DFT results

harmonic transition-state theory on r2SCAN+rVV10//rev-vdW-DF2 predicts that the surface reaction CO2(a) → CO(a) + O(a) on Ir(211) at a pre-existing CO coverage of 7.3 nm⁻² (A = 1.09 nm²) (remark: the same calculation in rev-vdW-DF2 missed its lab check on clean surfaces' barriers; the layer rearranges into a lower form than its reference; the layer has a lower arrangement that the search missed; the barrier may be too high, as the path starts above the reactants' lowest state; counts from the reactant's rearranged layer) has a 200 °C forward rate constant, log10(k/s⁻¹) of 3.0, a 300 °C forward rate constant, log10(k/s⁻¹) of 4.9 and a 400 °C forward rate constant, log10(k/s⁻¹) of 6.2.
harmonic transition-state theory on r2SCAN+rVV10//rev-vdW-DF2 gives Si2H6* → 2 SiH3* on Br-precovered Mo(110) (3.6 Br/nm²) (A = 1.12 nm²) (remark: the same calculation in rev-vdW-DF2 missed its lab check on clean surfaces' barriers; an adsorbate has partly split; it may split as it lands; the barrier may be far too high, as the path may not begin at the reactant's lowest pose; only an estimate, as no saddle converged) a 200 °C forward rate constant, log10(k/s⁻¹) of 7.7, a 300 °C forward rate constant, log10(k/s⁻¹) of 8.6 and a 400 °C forward rate constant, log10(k/s⁻¹) of 9.2.
harmonic transition-state theory on optB88-vdW//rev-vdW-DF2 gives Hf(NH3)F3(a) → Hf(NH3)F2(a) + F(a) on HfN(100)-Hf/N (remark: the same calculation in rev-vdW-DF2 missed its lab check on barriers) a 200 °C forward rate constant, log10(k/s⁻¹) of 4.5, a 300 °C forward rate constant, log10(k/s⁻¹) of 5.8, a 400 °C forward rate constant, log10(k/s⁻¹) of 6.7 and a log10 of the site-normalized backward rate constant in s⁻¹ at unit coverages, 300 °C of 5.1.
harmonic transition-state theory on RPBE//rev-vdW-DF2 predicts that the Cl-loss step SiCl3OCH(CH2N(CH3)2)(CH3)* → SiCl2OCH(CH2N(CH3)2)(CH3)* + Cl* on the mixed Ni/Si-terminated NiSi(010) slab (axes b < a < c) (remark: the surface itself rearranges; it probably has a faster way to split; may include a sideways shift of the top layer, which this method favours; DFT didn't follow the whole path) has a 200 °C forward rate constant, log10(k/s⁻¹) of 1.3, a 300 °C forward rate constant, log10(k/s⁻¹) of 3.3, a 400 °C forward rate constant, log10(k/s⁻¹) of 4.6 and a log10 of the site-normalized backward rate constant in s⁻¹ at unit coverages, 300 °C of -3.4.
harmonic transition-state theory on rev-vdW-DF2 predicts that RuHCl(CO)3(a) → RuCl(CO)3(a) + H(a) on RuAl(110)-Al/Ru (remark: this method missed its lab check on barriers) has a 200 °C forward rate constant, log10(k/s⁻¹) of 13.0, a 300 °C forward rate constant, log10(k/s⁻¹) of 13.1, a 400 °C forward rate constant, log10(k/s⁻¹) of 13.1 and a log10 of the site-normalized backward rate constant in s⁻¹ at unit coverages, 300 °C of 7.8.
harmonic transition-state theory on rev-vdW-DF2 predicts that Ru–ring bond cleavage in Ru(cyclo[CH2CHCHCHCHCH])(CO)3* on Ru(10-11) to give adsorbed Ru(CO)3 and adsorbed cyclo[CH2CHCHCHCHCH] (remark: this method missed its lab check on barriers; an adsorbate's ring lies on the surface, and has nearly left its metal; the barrier may be too low, as DFT didn't follow the whole path; the barrier may be far too high, as the path may not begin at the reactant's lowest pose) has a 200 °C forward rate constant, log10(k/s⁻¹) of 7.9, a 300 °C forward rate constant, log10(k/s⁻¹) of 8.9 and a 400 °C forward rate constant, log10(k/s⁻¹) of 9.6.
harmonic transition-state theory on r2SCAN+rVV10//rev-vdW-DF2 gives the reaction SiH2I* → SiH2* + I* on Si-terminated ZrSi2(021) (axes c < a < b) (remark: the same calculation in rev-vdW-DF2 missed its lab check on barriers; a pose with a barely broken bond is lower) a 200 °C forward rate constant, log10(k/s⁻¹) of 11.1, a 300 °C forward rate constant, log10(k/s⁻¹) of 11.5 and a 400 °C forward rate constant, log10(k/s⁻¹) of 11.8.
harmonic transition-state theory on optB88-vdW//rev-vdW-DF2 gives the reaction AlCpI* → Al(Cp)* + I* on Al/Cu-terminated η2-CuAl(001) (axes b < c < a) (remark: the same calculation in rev-vdW-DF2 missed its lab check on barriers; an adsorbate has partly split) a 200 °C forward rate constant, log10(k/s⁻¹) of 9.1, a 300 °C forward rate constant, log10(k/s⁻¹) of 9.4 and a 400 °C forward rate constant, log10(k/s⁻¹) of 9.7.
harmonic transition-state theory on optB88-vdW//rev-vdW-DF2 gives the CH3NH* → CH3N* + H* step on Al-terminated D0₂₃-ZrAl3(110) (remark: the same calculation in rev-vdW-DF2 missed its lab check on barriers) a 200 °C forward rate constant, log10(k/s⁻¹) of 0.5, a 300 °C forward rate constant, log10(k/s⁻¹) of 2.7, a 400 °C forward rate constant, log10(k/s⁻¹) of 4.3 and a log10 of the site-normalized backward rate constant in s⁻¹ at unit coverages, 300 °C of 2.8.
harmonic transition-state theory on RPBE//rev-vdW-DF2 predicts that the elementary step CH3CCH2* → CH3C* + CH2* over Al/Cu-terminated CuAl2(101) (θ phase) has a 200 °C forward rate constant, log10(k/s⁻¹) of -3.8, a 300 °C forward rate constant, log10(k/s⁻¹) of -1.0, a 400 °C forward rate constant, log10(k/s⁻¹) of 1.1 and a log10 of the site-normalized backward rate constant in s⁻¹ at unit coverages, 300 °C of 7.3.
harmonic transition-state theory on RPBE//rev-vdW-DF2 predicts that the reaction Rh(acac)(cod)* → Rh(acac)* + cod* on Rh(111) precovered with 15.9 Zn per nm² (1.57 nm² cell, acac: acetylacetonate, cod: 1,5-cyclooctadiene) (remark: only an estimate, as no saddle converged; may be too fast, as any rise to the separated fragments isn't counted; the reactant is unbound in this method, so this means little) has a 200 °C forward rate constant, log10(k/s⁻¹) of -8.4, a 300 °C forward rate constant, log10(k/s⁻¹) of -4.4 and a 400 °C forward rate constant, log10(k/s⁻¹) of -1.6.
harmonic transition-state theory on rev-vdW-DF2 predicts that Zn(C2H5)* dissociation into Zn* and C2H5* on Pt(111) (remark: this method missed its lab check on barriers; no saddle, as the path falls straight to the products) has a 200 °C forward rate constant, log10(k/s⁻¹) of 9.7, a 300 °C forward rate constant, log10(k/s⁻¹) of 10.0, a 400 °C forward rate constant, log10(k/s⁻¹) of 10.1 and a log10 of the site-normalized backward rate constant in s⁻¹ at unit coverages, 300 °C of 7.8.
harmonic transition-state theory on rev-vdW-DF2 gives the elementary step COOH* + * → CO2* + H* on NiAl(100) with Al termination (remark: this method missed its lab check on barriers) a 200 °C forward rate constant, log10(k/s⁻¹) of 6.3, a 300 °C forward rate constant, log10(k/s⁻¹) of 7.4, a 400 °C forward rate constant, log10(k/s⁻¹) of 8.2 and a log10 of the site-normalized backward rate constant in s⁻¹ at unit coverages, 300 °C of -2.5.
harmonic transition-state theory on optB88-vdW//rev-vdW-DF2 gives the fragmentation of adsorbed Al(CH2CHCH2)(C2H5)2 into Al(CH2CHCH2)(C2H5) and C2H5 adspecies on Al-terminated Ni2Al3(10-11) (remark: the same calculation in rev-vdW-DF2 missed its lab check on barriers; the barrier may be too low, as DFT didn't follow the whole path) a 200 °C forward rate constant, log10(k/s⁻¹) of 9.1, a 300 °C forward rate constant, log10(k/s⁻¹) of 9.7, a 400 °C forward rate constant, log10(k/s⁻¹) of 10.0, a log10 of the site-normalized backward rate constant in s⁻¹ at unit coverages, 300 °C of 4.7 and a log10 of the reactive uptake coefficient per gas-surface collision at T = 300 °C of 0.0.
harmonic transition-state theory on RPBE//rev-vdW-DF2 gives the surface reaction MoF5* + SiI3* → MoF4* + SiFI3* on the Si-terminated (10-11) surface of hexagonal MoSi2 (remark: the surface itself rearranges; an adsorbate has partly split; the path's real top is probably higher; only an estimate, as no saddle converged) a log10 of the forward rate coefficient in s⁻¹ per surface site at 200 °C, for unit coverages of the reactants of -0.5, a log10 of the forward rate coefficient in s⁻¹ per surface site at 300 °C, for unit coverages of the reactants of 2.0 and a log10 of the forward rate coefficient in s⁻¹ per surface site at 400 °C, for unit coverages of the reactants of 3.8.
harmonic transition-state theory on rev-vdW-DF2 gives the reaction CH3CH* → CH3* + CH* on Si/Ti-terminated C54-TiSi2(131) (axes a < b < c) (remark: this method missed its lab check on barriers) a 200 °C forward rate constant, log10(k/s⁻¹) of 0.1, a 300 °C forward rate constant, log10(k/s⁻¹) of 2.5, a 400 °C forward rate constant, log10(k/s⁻¹) of 4.1 and a log10 of the site-normalized backward rate constant in s⁻¹ at unit coverages, 300 °C of 3.1.